First-principles data

Σ5(310) molybdenum grain boundary with C segregated to interstitial positions 1 and 3 as well as the small-volume substitutional site / PET-MAD (a learned potential) / E_seg per defect -1.60 eV / excess free volume 1.13 Å
the insertion of N(NH2) into H3Si-SiH3 / r2SCAN (Psi4) / barrier to insertion -8.41 kJ/mol / energy of reaction -280.82 kJ/mol / S–T gap of the attacking species 33.56 kJ/mol
Ge hopping along Si⁰-Ge(for Si³⁺)-O at a Si(110)/SiO2 interface, model D (entry 1: Si-Si 2.29 Å, Si-O-Si 115°) / PET-MAD (a learned potential) / formation energy (reference: atom in c-Si) 4.70 eV / total-energy change for the migration step -1.07 eV
As for Si in plane 5 (site 3, with 4 Si as neighbours) at a contact of amorphous Ti0.50Si0.50 on Si, wide sample 2 / a tunnelling model on r2SCAN (VASP, relaxed, k points: 4) / common logarithm of the specific contact resistance ρ_c in Ω·cm² -9.49
a Σ5(210) grain boundary in Ir with C in hole 1 / PET-MAD (a learned potential) / E_seg per defect -0.751 eV / grain boundary formation energy 0.671 J/m² / excess free volume 0.549 Å
reaction of F2(HO)Si–OSiH3 with HF and H2O / CCSD(T) at the basis limit / barrier height 0.139 eV / reaction energy ΔE -0.088 eV
a (10-11) grain boundary in Ru with B in hole 1 and B in hole 2 / PET-MAD (a learned potential) / E_seg per defect -0.927 eV / excess free volume 0.875 Å
As for Si in plane 3 (site 1, with 3 Ge and 1 Si as neighbours) at a contact of amorphous Ti0.50(Si,Ge)0.50 on Si0.5Ge0.5, sample 7 / HSE06 with spin–orbit coupling / segregation energy with respect to a bulk site -0.683 eV / change in electron Schottky barrier height -0.959 eV
oxygen on a monolayer of Al on Ru(0001) / PET-MAD (a learned potential) / adsorption energy of atomic oxygen at 1/4 monolayer coverage -5.16 eV / oxygen adsorption energy for the coverage step from 1/4 to 1/2 ML -5.17 eV / E_ads(O) from 1/2 to 1 ML -5.82 eV / ω_⊥ of adsorbed O at θ = 1/4 ML 430 cm-1
Σ11(113) iridium grain boundary with hydrogen occupying interstice 2 and phosphorus replacing the host atom at the tight site / r2SCAN (VASP, on a learned potential's structure, coarse mesh) / E_seg per defect -0.794 eV / grain boundary formation energy -1.44 J/m²
Σ5 (100) twist grain boundary in Cu with a vacancy at the tight site / PET-MAD (a learned potential) / E_seg per defect -0.0753 eV / excess free volume 0.504 Å
insertion reaction SiF2 + H3Ge–F → H3Ge–SiF2–F / OrbMol (a learned potential, on PBE0 structures) / well depth of the reactant complex 31.04 kJ/mol / barrier to insertion 12.41 kJ/mol / energy of reaction -218.80 kJ/mol
O-doped W Σ7(123) grain boundary (interstitial site 2) / LDA (VASP, on a learned potential's structure) / E_seg per defect -3.01 eV
oxygen adsorbed on Ir(111) strained by +4% / the mean of r2SCAN and BEEF-vdW / adsorption energy of atomic oxygen at 1/4 monolayer coverage -1.99 eV / oxygen adsorption energy for the coverage step from 1/4 to 1/2 ML -1.44 eV / E_ads(O) from 1/2 to 1 ML -0.922 eV / work function change at 1/4 ML 0.0054 eV / ΔE for exchanging the top two layers in the presence of oxygen 0.00 eV atom⁻¹
pathway for GeCl(NH2) insertion into the H3C-GeH3 bond / ωB97M-V (PySCF, def2-TZVPD, basis: jun-cc-pV(T+d)Z) / barrier to insertion 190.84 kJ/mol / energy of reaction -52.05 kJ/mol
C-doped Ru (10-14) GB (model 2, interstitial site 2) / PET-MAD (a learned potential) / E_seg per defect -1.62 eV / grain boundary formation energy 0.662 J/m² / excess free volume 0.330 Å
Σ3(112) boundary in tungsten containing an interstitial sulfur impurity at site 1 / r2SCAN (our DFT code, on a learned potential's structure) / specific GB resistivity γ 2.657 fΩ m²
oxygen on a monolayer of Be on Ni(111) at +3% strain / PET-MAD (a learned potential) / adsorption energy of atomic oxygen at 1/4 monolayer coverage -5.87 eV / oxygen adsorption energy for the coverage step from 1/4 to 1/2 ML -5.98 eV / E_ads(O) from 1/2 to 1 ML -5.94 eV / ω_⊥ of adsorbed O at θ = 1/4 ML 483 cm-1
a Σ5(210) grain boundary in Mo / LDA (CP2K, on a learned potential's structure) / specific GB resistivity γ 0.8617 fΩ m²
S hop along Si2+–O–Si4+ (Si(001)/SiO2 interface, model A, crossing 15, θ(Si–O–Si) = 142°) / HSE06 (CP2K, on relaxed structures) / formation energy (reference: atom in c-Si) 1.08 eV / migration barrier 0.853 eV
O hopping along Si²⁺-BH(for O)-Si⁴⁺ at a thick Si(001)/SiO2 interface, model F (across 25: Si-O-Si 159°) at +2.5% strain / PET-MAD (a learned potential) / total-energy change for the migration step -0.395 eV / migration barrier 2.76 eV
S_Ge at the a-Ti0.50(Si,Ge)0.50/Si0.5Ge0.5 contact (plane 3, site 6, 1 Ge + 3 Si neighbours, wide sample 7) / HSE06 with spin–orbit coupling / segregation energy with respect to a bulk site -1.33 eV / change in electron Schottky barrier height -0.246 eV
Σ5(310) Cu grain boundary with C at interstitial site 2 and S at the loose substitutional site / PET-MAD (a learned potential) / E_seg per defect -0.234 eV / grain boundary formation energy 0.574 J/m² / excess free volume 1.29 Å
pathway for SiCl2 insertion into the H3Ge-SH bond / OrbMol (a learned potential, on PBE0 structures) / well depth of the reactant complex 41.46 kJ/mol / barrier to insertion 35.91 kJ/mol / energy of reaction -161.04 kJ/mol